According to harmonic transition-state theory on r2SCAN+rVV10//rev-vdW-DF2, the reaction Al(N(CH3)2)2* + TiF4* → Al(N(CH3)2)2F* + TiF3* on Al-terminated γ-TiAl(110) (remark: the same calculation in rev-vdW-DF2 missed its lab check on barriers; the slab's lower magnetic state isn't used) has a log10 of the forward rate constant in s⁻¹ at 200 °C, per site at unit coverages of 7.7, a log10 of the forward rate constant in s⁻¹ at 300 °C, per site at unit coverages of 8.6 and a log10 of the forward rate constant in s⁻¹ at 400 °C, per site at unit coverages of 9.2.
At the transition-state theory on rev-vdW-DF2//r2SCAN+rVV10 level, the reaction TiCl4 → TiCl3* + Cl* at a full inhibitor layer of acetic acid (bound by AcOH → C2H3O2* + ½ H2; 7.6 per nm²), less one molecule per cell, on bare Ru(0001) (1.57 nm² cell, gas at 10 Pa) (remark: not checked against measurements; from a constrained structure, not a true saddle; includes a rearrangement of the surface; the top may be a constrained point on the way into the layer; with estimated vibrations) shows a log10 of the forward rate constant from the adsorbed state (s⁻¹) at 250 °C of 3.9.
According to HSE06 on r2SCAN geometries, a Ga atom (bonded to 4 O; 2.26 Å from the defect) at an O vacancy (charge 0; the missing O was bonded to 3 Ga; nearest metals Ga at 1.4 Å, Ga at 1.6 Å, Ga at 2.3 Å, Ga at 3.4 Å and Zn at 3.4 Å) in amorphous Ga-Zn oxide (Ga:Zn = 2:1) (remark: such values missed their lab check; a learned potential made the glass) has a NQCC C_Q for Ga-71 of 31.0 MHz.
According to r2SCAN-D4//ωB97X-D3(BJ), the formation of the loosely bound complex CHF<sub>2</sub>CF<sub>2</sub>CHF⁻ and a free H atom by DEA to CHF<sub>2</sub>CF<sub>2</sub>CH<sub>2</sub>F in the gas phase (parent molecule: 1,1,2,2,3-pentafluoropropane) (remark: not checked against measurements) has an E<sub>th</sub> (thermochemical, 0 K) of 1.73 eV.
According to DFT-PBEsol, the band of the antisymmetric Si-H stretch of SiH2 bonded to two Ge (one mode per cell) at the reacting site after the step SiH2(g) → SiH2* (at neighbouring atoms of two dimers in one row (bare Ge and bare Ge)) on clean (2 × 1) Si(001) surface (2.4 nm² cell) (remark: the product may have lower forms) has a mean bond distance of the stretching bonds of 1.507 angstrom.
At the scalar-relativistic r2SCAN level, a single gas-phase pair of neutral Mo and Ru atoms (lowest electronic state found, spin-unrestricted) shows a ⟨S²⟩ at 0.3 Å of 2.01, a ⟨S²⟩ at 0.35 Å of 2.01, a ⟨S²⟩ at 0.4 Å of 2.33, a ⟨S²⟩ at 0.45 Å of 1.00, a ⟨S²⟩ at 0.5 Å of 1.29 and a ⟨S²⟩ at 0.6 Å of 6.00.
According to PBEsol + harmonic transition-state theory on rescaled r2SCAN geometries and vibrations, migration of the O interstitial in platinum (space group Fm-3m, No. 225) (under 1 bar of O2, as if the solution stayed dilute and no compound formed) (remark: the same calculation in r2SCAN missed its lab check on diffusivities; run without spin, though r2SCAN would give the crystal moments) has a log₁₀ of the permeability Φ (atoms m⁻¹ s⁻¹) at 100 °C of -25.7, a log₁₀ of the permeability Φ (atoms m⁻¹ s⁻¹) at 400 °C of -6.1 and a log₁₀ of the permeability Φ (atoms m⁻¹ s⁻¹) at 800 °C of 3.1.
According to r2SCAN on HSE06 geometries, N on O's site next to interstitial H in wurtzite ZnO (space group P63mc) (charge +1, spin 1/2, about Cs symmetry, nucleus: Zn with 3 O at 1.90 to 1.93 Å and 1 H at 2.09 Å, 2.76 Å from the atom with the most spin) (remark: the isotropic part lacks core polarization) has an isotropic part of the zinc-67 hyperfine coupling of -8.26 MHz and a ⁶⁷Zn anisotropic hyperfine constant b (A∥ = a + 2b) of 0.90 MHz.
According to r2SCAN+rVV10//rev-vdW-DF2, CHC(a) → C2(a) + H(a) on Al<sub>3</sub>Sc(111)-Al/Sc (remark: the same calculation in rev-vdW-DF2 missed its lab check; the surface itself rearranges) has an activation energy from the adsorbed reactant of 1.01 eV.
At the transition-state theory on HSE06-D3(BJ)//r2SCAN+rVV10 level, the reaction O-H* + HfI4 → O-HfI3* + HI on β-Si<sub>3</sub>N<sub>4</sub>(0001) surface with OH and NH densities of 6.0 and 6.0 nm⁻², respectively (1.50 nm² cell, gas at 10 Pa) (remark: r2SCAN+rVV10 missed its lab check on sticking probabilities; a lower path may exist; includes a surface proton's move; the slab has a lower form) shows a log10 of the net rate per site in s⁻¹ at 150 °C, ignoring competing reactions of -5.9, a log10 of the net rate per site in s⁻¹ at 250 °C, ignoring competing reactions of -2.2, a log10 of the net rate per site in s⁻¹ at 350 °C, ignoring competing reactions of 0.2 and a log10 of the net rate per site in s⁻¹ at 450 °C, ignoring competing reactions of 0.7.
According to CCSD(T)//ωB97X-D3(BJ), the gas-phase dissociative electron attachment e⁻ + HF → F⁻ + H (remark: not checked against measurements) has an E<sub>th</sub> (thermochemical, 0 K) of 2.46 eV.
At the CCSD(T)//ωB97X-D3(BJ) level, Hf(O)H → HfH + O (gas phase) (remark: not checked against measurements) shows a bond strength (BDE, 0 K) of 7.73 eV.
At the RPBE on rescaled r2SCAN geometries level, a freestanding [111]-oriented nanowire, 0.94 nm in diameter, of molybdenum (space group Im-3m, No. 229) (12 atoms per repeat, 300 K, current along the wire) (remark: not checked against measurements; functionals differ widely on its moments; the k-mesh may miscount a channel) shows a Sharvin conductance at a Fermi-level offset of -0.2 eV of 10.7 G₀, a Sharvin conductance at a Fermi-level offset of -0.1 eV of 11.3 G₀, a Sharvin conductance at a Fermi-level offset of +0.1 eV of 11.9 G₀ and a Sharvin conductance at a Fermi-level offset of +0.2 eV of 14.9 G₀.
According to PBEsol ΔSCF on r2SCAN+rVV10 geometries, a C atom (bonded to 3 F and C) of intact adsorbed CF3COOH on hydroxylated (0001) surface of α-Al<sub>2</sub>O<sub>3</sub> with a bridging OH density of 15.3 nm⁻² (coverage 0.73 per nm²) (remark: not checked against measurements; partly dissociated, with a bond stretched by over 18%) has a ΔBE(C 1s) vs. C bonded to 3 F and C in CF<sub>3</sub>COOH(g) of -2.25 eV.
At the DFT-r2SCAN level, N_O in a-Ga<sub>2</sub>O<sub>3</sub> (at an O site originally bonded to Ga at 1.83 Å, Ga at 1.90 Å, Ga at 1.93 Å) (remark: a learned potential made the glass; not checked against measurements, and a related check on crystals missed; a single hole may be bound too weakly; one site in one model) shows a donor ionization energy (+/0) of 1.65 eV, a (0/−) CTL below the CBM of 1.02 eV, a (+/0) CTL above the VBM of 0.65 eV and an acceptor ionization energy (0/−) of 1.27 eV.
At the ωB97X-D3(BJ) level, gaseous AgCl(PMe3)⁺ (doublet, cation of: chloro(trimethylphosphine)silver) shows a stockholder (Hirshfeld) charge on Ag of 0.54 e, a stockholder (Hirshfeld) charge on Cl of -0.20 e, a Hirshfeld charge on the trimethylphosphine ligand of 0.67 e, an unpaired spin population on silver from Hirshfeld analysis of 0.28, an unpaired spin population on chlorine from Hirshfeld analysis of 0.35 and a Hirshfeld spin population on the PMe3 ligand of 0.37.
At the r2SCAN+rVV10 level, a pseudomorphic Pb film on Mo(100) (1 monolayer) (remark: the slab's magnetism may be an artefact) shows a work function Φ of 4.60 eV, a d<sub>min</sub> between first-ML atoms and substrate Mo of 3.12 angstrom, a net Bader charge per atom of the first layer of -0.06 e and a magnitude of the Hirshfeld spin population N↑ − N↓ per atom in the top layer of 0.01 μ_B.
At the ωB97M-V//r2SCAN+rVV10 level, H<sub>2</sub>S on the (101) face of low-cristobalite SiO<sub>2</sub> bearing 4.9 single silanol groups per nm² (coverage 0.61 per nm², intact) (remark: the same calculation in r2SCAN+rVV10 missed its lab check) shows an adsorbate binding energy E<sub>b</sub> (more negative = stronger binding) of -0.37 eV.
According to DFT-r2SCAN, an In atom (bonded to 4 O; to 5 O without the defect; 3.82 Å from the defect) at an O vacancy holding one H (charge -1; as H on metal; the missing O was bonded to 1 Ga and 2 Zn; nearest metals Ga at 1.5 Å, Zn at 1.7 Å, Zn at 1.8 Å, Zn at 2.7 Å and Ga at 3.3 Å) in amorphous In-Ga-Zn oxide (In:Ga:Zn = 1:3:6) (remark: such values missed their lab check, which had only other elements; a learned potential made the glass; metals trap two of the electrons, and in HSE06 such forms are almost never as stable as charge +1) has a ¹¹⁵In NQCC (C_Q) of -282 MHz and an EFG tensor asymmetry of 0.74.
At the DFT-PBEsol level, SrTiO<sub>3</sub> (perovskite, 4 f.u. cell, 1 Hf in place of Ti) ((111) film at +2% biaxial strain, space group P1, pseudocubic axes a ≤ b ≤ c) (remark: not checked against measurements; for one orientation of the dopants) shows a lattice parameter a of 3.966 angstrom, a unit cell parameter b of 3.972 angstrom, a cell parameter along the c axis of 3.995 angstrom, a V per formula unit of 62.90 Å^3, a mean angle subtended at a shared anion by adjacent octahedral cations of 165.9 ° and a largest deviation of α, β or γ from 90° of 1.5 °.
At the PBE0-D3(BJ)//ωB97X-D3(BJ) level, the gas-phase dissociative ionization e⁻ + RhMe3 → RhMe2⁺ + CH3 + 2 e⁻ (remark: not checked against measurements; a ground state's spin is unsure) shows an E<sub>th</sub> (thermochemical, 0 K) of 10.28 eV.
According to PBEsol ΔSCF on HSE06 geometries, a Si atom (bonded to 1 O at 1.65 Å and 3 Si at 2.35 to 2.54 Å; 1.4 Å from the defect's centre; 0.9 Å into the Si from the interface) at an O vacancy (charge 0; 0.4 Å into the Si from the interface) in a stack of Si(001)–SiO<sub>2</sub> interface subjected to a biaxial compression of 1.5% (remark: atoms' shifts narrowly missed their lab check; one small model of the interface; the frozen core made Si's shifts 12% too large in test molecules) has a ΔBE (Si 2p, same atom, with defect minus without) of -0.52 eV, an initial-state contribution to the Si 2p core-level shift relative to the same atom without the defect of -0.05 eV and a final-state contribution to the Si 2p core-level shift relative to the same atom without the defect of -0.47 eV.
According to DFT-r2SCAN, a free-standing 0.76 nm diameter [0001] nanowire of MoP (space group P-6m2) (10 atoms per repeat, as Mo5P5) (remark: magnetic here, unlike the bulk, perhaps spuriously) has an average bond length change upon relaxation from the ideal cut of 1.4 % and a maximum internuclear distance across the wire of 7.4 angstrom.
At the DFT-r2SCAN level, a-Al-Sn-Zn-O with an Al:Sn:Zn atomic ratio of 1:2:4 (remark: a learned potential made the glass; not checked against measurements) shows a fraction of 4-fold coordinated Al atoms of 65 %, a fraction of 5-fold coordinated Al atoms of 32 % and a fraction of 6-fold coordinated Al atoms of 3 %.